First-principles data

the reaction Al(CH3)2* + MoO2Cl2* → Al(CH3)2Cl* + MoO2Cl* on Mo(110)
functional: harmonic transition-state theory on RPBE//rev-vdW-DF2
remark: only an estimate, as no saddle converged
log10 k_fwd (s⁻¹ per site, unit coverages) at 200 °C: 7.6
log10 k_fwd (s⁻¹ per site, unit coverages) at 300 °C: 8.4
log10 k_fwd (s⁻¹ per site, unit coverages) at 400 °C: 9.0
log10 of the reverse rate coefficient in s⁻¹ per surface site at 300 °C, for unit coverages of the reacting species: 9.5

reaction N2H4* → 2 NH2* on Ru(0001) precovered with 0.6 cymene per nm², 1.59 nm² cell, cymene: p-cymene
functional: harmonic transition-state theory on RPBE//rev-vdW-DF2
log10(kf/s⁻¹) at 200 °C: 10.4
log10(kf/s⁻¹) at 300 °C: 10.9
log10(kf/s⁻¹) at 400 °C: 11.2
log10 of the reverse rate coefficient in s⁻¹ per surface site at 300 °C, for unit coverages of the reacting species: -5.0